r²SCAN run on RuSi (space group Pm-3m, cubic), single additional Ti atom, having taken the site of one Si, which it pushed off finished: local magnetic moment on Ti = 0 μB, trace of the relaxation volume tensor = 27.8 Å3, nearest Ti–Ru separation = 2.60 angstrom, nearest Ti–Si separation = 2.71 angstrom